First-principles data

| crystal | symmetry | system | theory | remark | core-level O 1s binding-energy shift (relative to the same site in the perfect crystal) [eV] | core-level O 1s binding-energy shift (relative to the mean over O's sites in the perfect crystal) [eV] | initial-state part of the O 1s shift (relative to the same site in the perfect crystal) [eV] | final-state (screening) part of the O 1s shift (relative to the same site in the perfect crystal) [eV] |
|---|---|---|---|---|---|---|---|---|
| InGaZnO₄ | P2/m | H in an interstitial position (Hᵢ), Ga and Zn ordered in rows, charge +1, atom: O with 1 H at 0.97 Å, 1 Ga at 1.94 Å and 2 Zn at 2.08 to 2.09 Å, 1.0 Å from the defect | r2SCAN ΔSCF | such values missed their lab check | 2.32 | 2.39 | 1.72 | 0.60 |